Simulation summary

Formula & Symmetry & Method & Remark & net spin moment [μB/atom] \\
\hline
FeF4 & P2_12_12 & r2SCAN+U & - & 0.00 \\
Ba2EuMoO6 & Fm-3m & r2SCAN & - & 0.70 \\
LiRuBrF5 & P4/n & r2SCAN+rVV10 & - & 0.00 \\
BaMg2Sb2 & P-3m1 & PBE & - & 0.00 \\
CrRu3Si3Te & R3 & r2SCAN & - & 0.00 \\
Sb2O3 & Pnma & r2SCAN & - & 0.00 \\
UOsB4 & Cmmm & r2SCAN & - & 0.00 \\
FeCoSi & P-3m1 & PBE & - & 0.97 \\
HfRh2B2 & Cc & r2SCAN & - & 0.00 \\
Ba2PbWO6 & I4/m & HSE06 & - & 0.00 \\
CaPdF6 & R-3 & r2SCAN & - & 0.00 \\
Ca3Mn2N2F4 & Pmmn & r2SCAN & - & 0.00 \\
AgRuCl6 & R-3 & r2SCAN & - & 0.00 \\
NaCaP & F-43m & r2SCANh & - & 0.00 \\
Gd2Cu4GeSi3 & P4/mmm & r2SCAN+rVV10 & the magnetic order is undecided & 0.00 \\
Li5GaS4 & P21/m & r2SCAN & - & 0.00 \\